First-principles data

Measurements on ZnFe2O4 (Fd-3m) find a density of 5.34 g/cm³. We ran r2SCAN+U on franklinite (zinc iron oxide) and found that its mass density is 5.31 g/cm³ and its energy above the lowest-energy combination of other phases is 0 meV per atom.
When Cu2GaTe3 (Cc) is calculated with r2SCAN, the mass density is 6.07 g/cm³, the energy above the lowest-energy combination of other phases is -3 meV per atom, the cohesive energy (E_coh) is 3.17 eV atom⁻¹ and the density of states at the Fermi level is 0.41 per eV per atom.
When hexagonal delafossite copper scandium oxide is calculated with r2SCAN, the mass density is 4.59 g/cm³, the energy above the lowest-energy combination of other phases is 12 meV per atom and the cohesive energy (E_coh) is 5.99 eV atom⁻¹.
We ran r2SCAN on PbFCl-type LaSeF (P4/nmm) and found that its mass density is 6.35 g/cm³, its energy above the lowest-energy combination of other phases is 8 meV per atom and its cohesive energy (E_coh) is 5.78 eV atom⁻¹.
In the lab, Nb3Ge (Pm-3n) shows a density of 8.47 g/cm³ (β-W type, X-ray density). We ran r2SCAN on A15 Nb3Ge (Pm-3n) and found that its mass density is 8.56 g/cm³, its energy above the lowest-energy combination of other phases is 50 meV per atom, its cohesive energy (E_coh) is 6.13 eV atom⁻¹ and its density of states at the Fermi level is 1.34 per eV per atom.
We ran PBEsol on Hf3AlO (Cmcm) and found that its mass density is 11.85 g/cm³, its energy above the lowest-energy combination of other phases is 30 meV per atom and its density of states at the Fermi level is 0.52 per eV per atom.
We ran r2SCAN+rVV10 on HoTi6Sn4 (R-3m, rhombohedral) and found that its mass density is 7.02 g/cm³, its energy above the lowest-energy combination of other phases is -23 meV per atom and its density of states at the Fermi level is 0.66 per eV per atom.
When Ni6ZnSb (P-6m2) is calculated with r2SCAN, the mass density is 9.49 g/cm³, the energy above the lowest-energy combination of other phases is 24 meV per atom, the cohesive energy (E_coh) is 4.10 eV atom⁻¹ and the density of states at the Fermi level is 0.63 per eV per atom.
We ran r2SCAN on ThRhCd2 (Cmcm, orthorhombic) and found that its mass density is 10.52 g/cm³, its energy above the lowest-energy combination of other phases is 6 meV per atom, its cohesive energy (E_coh) is 3.92 eV atom⁻¹ and its density of states at the Fermi level is 0.34 per eV per atom.
When MgGaO(BO3) (Pnma, orthorhombic) is calculated with r2SCAN, the mass density is 4.27 g/cm³, the energy above the lowest-energy combination of other phases is -3 meV per atom and the cohesive energy (E_coh) is 5.74 eV atom⁻¹.
In the lab, NiAsS (P213) shows a density of 5.964 g/cm³ (gersdorffite, 299 K, X-ray diffraction). When NiAsS (P213) is calculated with r2SCAN, the mass density is 6.01 g/cm³, the energy above the lowest-energy combination of other phases is -22 meV per atom, the cohesive energy (E_coh) is 3.86 eV atom⁻¹ and the density of states at the Fermi level is 0.58 per eV per atom.
When KAsTeO6 (P312, trigonal) is calculated with r2SCAN, the mass density is 4.25 g/cm³, the energy above the lowest-energy combination of other phases is -67 meV per atom and the cohesive energy (E_coh) is 3.97 eV atom⁻¹.
When Y2PbTe (P4/mmm, tetragonal) is calculated with r2SCAN+rVV10, the mass density is 7.13 g/cm³, the energy above the lowest-energy combination of other phases is 18 meV per atom, the cohesive energy (E_coh) is 4.78 eV atom⁻¹ and the density of states at the Fermi level is 0.25 per eV per atom.
We ran r2SCAN+rVV10 on In3GaSb4 (I-42m, tetragonal) and found that its mass density is 5.67 g/cm³, its energy above the lowest-energy combination of other phases is 5 meV per atom and its cohesive energy (E_coh) is 2.97 eV atom⁻¹.
We ran r2SCAN+rVV10 on CoScTe (F-43m, cubic) and found that its mass density is 7.13 g/cm³, its energy above the lowest-energy combination of other phases is 134 meV per atom and its cohesive energy (E_coh) is 4.70 eV atom⁻¹.
We ran r2SCAN on La6ZnSi2 (Ama2, orthorhombic) and found that its mass density is 6.05 g/cm³, its energy above the lowest-energy combination of other phases is 15 meV per atom, its cohesive energy (E_coh) is 4.29 eV atom⁻¹ and its density of states at the Fermi level is 0.98 per eV per atom.